DFT results

r2SCAN gives Rb3SrZn2F9 (P-3m1) a first-neighbor distance r(Zn–F) of 2.01 angstrom, a first-neighbor distance r(Sr–F) of 2.35 angstrom and a first-neighbor distance r(Rb–F) of 2.94 angstrom.
r2SCAN predicts that Hf8C3N3S2 (#164) has a first-neighbor distance r(Hf–C) of 2.22 angstrom, a first-neighbor distance r(Hf–N) of 2.24 angstrom and a first-neighbor distance r(Hf–S) of 2.62 angstrom.